First-principles data

hydroxylated m-HfO₂(1̄11) surface (OH coverage: 2.3 nm⁻² terminal, 2.3 nm⁻² bridging), band of the torsion of OH bonded to Hf (mixed with the Hf-O stretch of OH bonded to Hf; 3 modes per cell), supercell cross-section 1.3 nm²
functional: GGA-PBEsol
remark: not checked against measurements
infrared intensity per cell for polarization perpendicular to the surface: 150 km/mol

bare Ir(111), band of the Si-H stretch of SiH2 bonded to three Ir (the lower in wavenumber of 2 such; one mode per cell) at the reacting site before the step SiH3* → SiH2* + H* (earlier: SiH4 dissociates at its bond to H), 1.0 nm² cell
functional: r2SCAN+rVV10
remark: not checked against measurements; one H had left the Si atom beforehand, which the equation doesn't show
infrared intensity per cell for polarization perpendicular to the surface: 2.5 km/mol

β-Si₃N₄(0001) (NH₂: 6.0 nm⁻², NH: 6.0 nm⁻²), band of the N-H stretch of hydrogen-bonded NH2 bonded to Hf and Si (one mode per cell) at the reacting site before the step N-HfCl3* + N2H4 → N-HfCl2(NHNH2)* + HCl (earlier: HfCl4 binds at N-H and loses Cl as HCl), supercell cross-section 1.5 nm²
functional: GGA-PBEsol
remark: not checked against measurements; rough, from few k-points
per-cell infrared absorption intensity summed over x and y in the surface plane: 170 km/mol

amorphous InGaZnO4 with 6.9 OH per nm², band of the bend of OH bonded to Ga and In (the higher in wavenumber of 2 such; one mode per cell) at the reacting site before the step O-SiH2(NHtBu)* + H2O → O-SiH2(OH)* + tBuNH2 (earlier: SiH2(NHtBu)2 binds at O-H and loses NHtBu as tBuNH2), 1.2 nm² cell
functional: r2SCAN+rVV10
remark: not checked against measurements; one small patch, and a learned potential made the glass
infrared intensity per cell for polarization perpendicular to the surface: 4.9 km/mol

amorphous SiO₂ with a surface OH density of 4.1 nm⁻², band of the rock of CH3 bonded to C (mixed with the rock of CH2 bonded to C and O; the 3rd highest in wavenumber of 3 such; one mode per cell) at the reacting site after the step O-H* + SiMe3(OEt) → O-SiMe2(OEt)* + CH4, supercell cross-section 1.5 nm²
functional: GGA-PBEsol
remark: not checked against measurements; one small patch, and a learned potential made the glass; the product may have lower forms
infrared intensity per cell for polarization perpendicular to the surface: 0.4 km/mol

(010) facet of beta-phase Ga₂O₃ hydroxylated to 5.8 terminal and 5.8 bridging OH sites per nm², band of the Ga-O stretch of OH bonded to Ga (mixed with the antisymmetric Ga-O stretch of OH bonded to two Ga; the 3rd highest in wavenumber of 3 such; 2 modes per cell), supercell cross-section 1.4 nm²
functional: GGA-PBEsol
remark: not checked against measurements; rough, from few k-points
per-cell infrared absorption intensity summed over x and y in the surface plane: 210 km/mol

bare Ru(0001), band of the torsion of CH3 bonded to C (the lower in wavenumber of 2 such; one mode per cell) at the reacting site after the step SiH3(NiPr2) → SiH3* + NiPr2*, 1.0 nm² cell
functional: GGA-PBEsol
remark: not checked against measurements; the product may have lower forms
infrared intensity per cell for polarization perpendicular to the surface: 0.8 km/mol

hydroxylated α-Al₂O₃(0001) with a bridging OH density of 15.3 nm⁻², band of the bend of OH bonded to two Al (2 modes per cell) at the reacting site before the step O-H* + O-Hf(OH)3* → (O)2Hf(OH)2* + H2O (earlier: HfCl4 binds at O-H and loses Cl as HCl, then H2O replaces the grafted group's Cl with OH, releasing HCl (three times)), supercell cross-section 1.4 nm²
functional: r2SCAN+rVV10
remark: not checked against measurements
infrared intensity per cell for polarization perpendicular to the surface: 24 km/mol

diamond(111), with one H on each top C atom, band of the rock of CH3 bonded to N (the highest in wavenumber of 4 such; 3 modes per cell) at the reacting site after the step C-H* + Hf(NMe2)4 → C-Hf(NMe2)3* + HNMe2, 0.9 nm² cell
functional: r2SCAN+rVV10
remark: not checked against measurements; the product may have lower forms
infrared intensity per cell for polarization perpendicular to the surface: 9.7 km/mol

OH/H-terminated AlN(101̄0) (one OH on each surface Al, one H on each surface N), band of the Al-O stretch of O bonded to Al and Hf (mixed with the Hf-O stretch of O bonded to Al and Hf; one mode per cell) at the reacting site after the step O-H* + Hf(NMe2)4 → O-Hf(NMe2)3* + HNMe2, supercell cross-section 0.9 nm²
functional: r2SCAN+rVV10
remark: not checked against measurements; noisy force constants; the product may have lower forms
infrared intensity per cell for polarization perpendicular to the surface: 180 km/mol

Si₀.₅Ge₀.₅(100) with OH on the Si atom and H on the Ge atom of every dimer, alternating sides along the row, band of the Mo-Cl stretch of Cl bonded to Mo (mixed with the skeletal bend at Mo bonded to Cl and three O; one mode per cell) at the reacting site after the step O-H* + MoO2Cl2 → O-MoO2Cl* + HCl, supercell cross-section 1.2 nm²
functional: r2SCAN+rVV10
remark: not checked against measurements; one random arrangement of the alloy; the product may have lower forms
infrared intensity per cell for polarization perpendicular to the surface: 50 km/mol

pristine Mo(110) slab, band of the skeletal bend at C bonded to O and W (mixed with the skeletal bend at W bonded to five C and four Mo; skeletal bend at C bonded to three Mo, O and W; 3 modes per cell) at the reacting site after the step W(CO)6 → W(CO)5* + CO*, supercell cross-section 1.1 nm²
functional: r2SCAN+rVV10
remark: not checked against measurements; the product may have lower forms
infrared intensity per cell for polarization perpendicular to the surface: 16 km/mol

bare Si(001)-2×1, band of the symmetric Si-H stretch of SiH2 bonded to Si (one mode per cell) at the reacting site after the step Si2H6(g) → Si2H5* + H* (at the two atoms of one dimer (bare Si and bare Ge)), supercell cross-section 2.4 nm²
functional: r2SCAN+rVV10
remark: not checked against measurements; the product may have lower forms
infrared intensity per cell for polarization perpendicular to the surface: 6.9 km/mol

pristine Al(111) slab, band of the umbrella of CH3 bonded to Al (one mode per cell) at the reacting site after the step SiMe3* → SiMe2* + Me* (earlier: SiMe3(NMe2) dissociates at its bond to NMe2), supercell cross-section 1.1 nm²
functional: r2SCAN+rVV10
remark: not checked against measurements; the product may have lower forms
infrared intensity per cell for polarization perpendicular to the surface: 3.7 km/mol

Ge(100)-(2×1), with one H on each dimer atom, band of the scissor of CH2 bonded to C and N (mixed with the antisymmetric deformation of CH3 bonded to N; one mode per cell) at the reacting site after the step Ge-H* + Hf(NEtMe)4 → Ge-NEtMe* + HfH(NEtMe)3, 1.3 nm² cell
functional: GGA-PBEsol
remark: not checked against measurements; the product may have lower forms; rough, from few k-points
per-cell infrared absorption intensity summed over x and y in the surface plane: 14 km/mol

a-Si₂N₂O with NH₂, OH and NH surface densities of 1.7, 3.4 and 3.4 nm⁻², band of the antisymmetric Si-N stretch of NH bonded to two Si (mixed with the Si-N stretch of NH2 bonded to Si; 3 modes per cell), supercell cross-section 1.2 nm²
functional: rev-vdW-DF2
remark: not checked against measurements; one small patch, and a learned potential made the glass
infrared intensity per cell for polarization perpendicular to the surface: 71 km/mol